Simulation summary

Ta4CoSi in I422 was studied in DFT (PBEsol), where its density of states within about 0.2 eV of the Fermi level equals 0.890 states/eV per atom, its shear modulus (Hill average) equals 104.9 GPa, its Young's modulus (Hill average) equals 273.7 GPa, its elastic constant C11 equals 356.3 GPa, its elastic constant C12 equals 192.1 GPa and its elastic constant C13 equals 158.8 GPa.

the La2 Ni2 Sn1(100) surface in P4/mbm (7.5 Å thin film) was studied in r2SCAN+rVV10 (remark: doubtful), where its density of states within about 0.2 eV of the Fermi level equals 0.716 states/eV per atom.